{"formula": "Sc5AsTe5(101) surface", "sg": "C2/m, #12", "xc": "r²SCAN+rVV10", "γ_surf [J/m2]": 0.60}
{"formula": "MnCo6Si(001) surface", "sg": "Amm2, #38", "xc": "r²SCAN", "γ_surf [J/m2]": 2.26}
{"formula": "KTiPSe5(40-1) surface", "sg": "C2/m, #12", "xc": "r²SCAN+rVV10", "γ_surf [J/m2]": 0.24}
{"formula": "MgAgSb", "sg": "I-4c2", "xc": "HSE", "calculated minimum direct energy gap [eV]": 0.75}
{"formula": "Rb6AlSb3(101) surface", "sg": "P21/m, #11", "xc": "r²SCAN+rVV10", "γ_surf [J/m2]": 0.29}
{"formula": "CaFe2O4-type SrIn2O4", "case": "gap: G0W0, wavelength: 589, thickness: 500", "experiment": "band gap 3.6 eV (tunnel structure)", "xc": "G0W0@r²SCAN", "calculated target G0W0 bandgap for the scissors-shifted spectrum [eV]": 3.95}
{"formula": "CaB2C6", "sg": "P6/mmm, #191", "case": "temperature: 300", "xc": "r²SCAN+rVV10", "remark": "without scattering by electrons; metallic, and in good metals electrons carry most of the heat; the lattice part leaves out scattering by electrons, so may be too high", "lattice thermal conductivity along the most conductive direction at 300 K (BTE, r2SCAN) [W m⁻¹ K⁻¹]": 104.12, "κL (avg., isotopically pure, 300 K, r2SCAN-BTE) [W m⁻¹ K⁻¹]": 83.79, "lattice contribution to the thermal conductivity along a at 300 K (Boltzmann transport, r2SCAN functional) [W m⁻¹ K⁻¹]": 104.12, "lattice thermal cond. κ_latt ∥ b (T = 300 K, r2SCAN, Boltzmann eq.) [W m⁻¹ K⁻¹]": 104.12, "lattice thermal conductivity along [001] at 300 K obtained by solving the BTE with r2SCAN force constants [W m⁻¹ K⁻¹]": 18.94}
{"formula": "CaGaTi(PO4)3", "sg": "R3c", "case": "temperature: 300", "xc": "GGA-PBEsol", "κL in the highest-conductivity direction (BTE, PBEsol, 300 K) [W m⁻¹ K⁻¹]": 1.79, "average κL at 300 K without isotope scattering (PBEsol, phonon BTE) [W m⁻¹ K⁻¹]": 1.73, "PBEsol-BTE ratio of four-phonon to total scattering for heat-transporting modes at T = 300 K [%]": 29.7, "mean free path at which the normalised cumulative κph reaches 0.5 at 300 K in PBEsol BTE calculations [nm]": 6.5, "lattice thermal conductivity along the a axis at 300 K from the Boltzmann transport equation with the PBEsol functional [W m⁻¹ K⁻¹]": 1.79, "BTE-calculated LTC parallel to the b axis at 300 K using the PBEsol functional [W m⁻¹ K⁻¹]": 1.79}